crystal	symmetry	system	method	remark	result
Nb2CO	No. 166	-	PBEsol	-	calculated band gap 0.00 eV
K6MnSe4	P63mc	spins ferromagnetic	PBE	doubtful: it includes the strain energy of another functional's geometry	E_form -1.08 eV per atom